[r2SCAN+D3(BJ)] hexagonal Sn₂Al₃ZnCa₃ (P-62m): density of electronic states g(E) within roughly 0.2 eV on either side of the Fermi level = 0.329 states/eV per atom
[TM] hexagonal Al₃Mo₄ (P6/mmm): density of electronic states g(E) within roughly 0.2 eV on either side of the Fermi level = 0.588 states/eV per atom
[r²SCAN] monoclinic ZnCu₂GeSe₃Te (Cm), on the lattice of Cu2CdGeSe3Te: density of electronic states g(E) within roughly 0.2 eV on either side of the Fermi level = 0.054 states/eV per atom
[vdW-DF-cx] rhombohedral Fe₃Cd₂Si (R-3m): density of electronic states g(E) within roughly 0.2 eV on either side of the Fermi level = 0.736 states/eV per atom, spin polarization near EF = -51.93 %, maximum site-projected spin moment = 2.022 μ_B
[LDA] B2 RuV (Pm-3m), +4.5% uniaxial strain along [111], other dimensions held: density of electronic states g(E) within roughly 0.2 eV on either side of the Fermi level = 1.693 states/eV per atom, mean carrier speed at the Fermi energy = 2.883 10⁵ m/s, ΔE vs. the undeformed cell = 30.32 meV/atom, uniaxial normal stress (compression negative) = 16.54 GPa
[HSE06] TaMoCN (Pmn21): density of electronic states g(E) within roughly 0.2 eV on either side of the Fermi level = 0.263 states/eV per atom
[HSE06] rhombohedral Co₃La₂Ge (R-3m): density of electronic states g(E) within roughly 0.2 eV on either side of the Fermi level = 0.514 states/eV per atom
[LDA] Hf4N3 (I4/mmm): density of electronic states g(E) within roughly 0.2 eV on either side of the Fermi level = 0.453 states/eV per atom
[HSE06] trigonal Ta₂V (P-3m1): density of electronic states g(E) within roughly 0.2 eV on either side of the Fermi level = 1.158 states/eV per atom, mean carrier speed at the Fermi energy = 3.597 10⁵ m/s
[rVV10+SOC] tetragonal AuNi₅ (P4/mmm): density of electronic states g(E) within roughly 0.2 eV on either side of the Fermi level = 1.528 states/eV per atom, maximum site-projected spin moment = 0.632 μ_B, largest absolute orbital contribution to an atom's magnetic moment = 0.061 μ_B
[HSE06] tetragonal ordered Sr₁.₅Ca₀.₅Mg (P4/mmm), on the lattice of Ba3CaMg2: density of electronic states g(E) within roughly 0.2 eV on either side of the Fermi level = 0.906 states/eV per atom
[r2SCAN+SOC] ZrNb2N (P4/nmm) (remark: doubtful: the average over energy may be far from the value at the Fermi level itself, and can even change the other way): density of electronic states g(E) within roughly 0.2 eV on either side of the Fermi level = 0.675 states/eV per atom